With hybrid DFT (HSE06), we obtain for a defect pair of Sc substituting for Hf and an O vacancy in m-hafnium dioxide (charge +2, spin 1/2, on the O site with 3 Hf at a mean 2.08 Å, about C1 symmetry, nucleus: Hf with 6 O at 2.02 to 2.22 Å, 3.61 Å from the atom with the most spin) (remark: the isotropic part lacks core polarization) a hafnium-177 hyperfine interaction tensor eigenvalue closest to zero of -2.50 MHz, an intermediate-magnitude principal value of the ¹⁷⁷Hf hyperfine tensor of -3.13 MHz and a principal component of A(¹⁷⁷Hf) with the largest absolute value of -3.19 MHz.